r2SCAN gives CoNiSi (cobalt nickel silicide) [Pnma] a highest mode slope of 3.3 cm-1/GPa, a highest mode Gruneisen parameter of 1.68, a least Gruneisen parameter of modes from 50 cm-1 of 1.08 and a bulk modulus of 208 GPa.

r²SCAN+rVV10 predicts that ikunolite (Bi4S3) [R-3m] has a highest mode slope of 2.5 cm-1/GPa, a highest mode Gruneisen parameter of 0.31, a least Gruneisen parameter of modes from 50 cm-1 of -0.19 and a bulk modulus of 30 GPa.

r2SCAN gives Li4(OH)3Cl [P21/m] a highest mode slope of 4.3 cm-1/GPa, a highest mode Gruneisen parameter of 0.03, a least Gruneisen parameter of modes from 50 cm-1 of -0.16 and a bulk modulus of 22 GPa.

r2SCAN gives nickel nitride [P6322] a highest mode slope of 3.5 cm-1/GPa, a highest mode Gruneisen parameter of 1.25, a least Gruneisen parameter of modes from 50 cm-1 of 0.19 and a bulk modulus of 222 GPa.

r2SCAN gives Hf2Pt3 intermetallic [I4/mmm] a highest mode slope of 1.3 cm-1/GPa, a highest mode Gruneisen parameter of 1.56, a least Gruneisen parameter of modes from 50 cm-1 of 1.56 and a bulk modulus of 200 GPa.

r²SCAN+rVV10 predicts that In4AsP3 [Amm2] has a highest mode slope of 6.5 cm-1/GPa, a highest mode Gruneisen parameter of 1.35, a least Gruneisen parameter of modes from 50 cm-1 of -1.8 and a bulk modulus of 68 GPa.

r2SCAN predicts that Heusler ErAu2In has a highest mode slope of 2.6 cm-1/GPa, a highest mode Gruneisen parameter of 2.40, a least Gruneisen parameter of modes from 50 cm-1 of 2.4 and a bulk modulus of 107 GPa.

r²SCAN+rVV10 predicts that Sb3AsS6 [P21/m] has a highest mode slope of -0.4 cm-1/GPa, a highest mode Gruneisen parameter of -0.02, a least Gruneisen parameter of modes from 50 cm-1 of -1.3 and a bulk modulus of 23 GPa.

r2SCAN predicts that Zr5Sb4 (zirconium antimonide) [P63/mcm] has a highest mode slope of 3.9 cm-1/GPa, a highest mode Gruneisen parameter of 1.73, a least Gruneisen parameter of modes from 50 cm-1 of 1.0 and a bulk modulus of 113 GPa.

r2SCAN predicts that BaNi2Al9 intermetallic [P6/mmm] has a highest mode slope of 8.1 cm-1/GPa, a highest mode Gruneisen parameter of 1.55, a least Gruneisen parameter of modes from 50 cm-1 of 0.84 and a bulk modulus of 86 GPa.

r2SCAN predicts that Sr4In2N [I41/amd] has a highest mode slope of 8.4 cm-1/GPa, a highest mode Gruneisen parameter of 0.88, a least Gruneisen parameter of modes from 50 cm-1 of 0.3 and a bulk modulus of 37 GPa.

r2SCAN predicts that cesium magnesium phosphate [P21/c] has a highest mode slope of 7.1 cm-1/GPa, a highest mode Gruneisen parameter of 0.24, a least Gruneisen parameter of modes from 50 cm-1 of -0.2 and a bulk modulus of 39 GPa.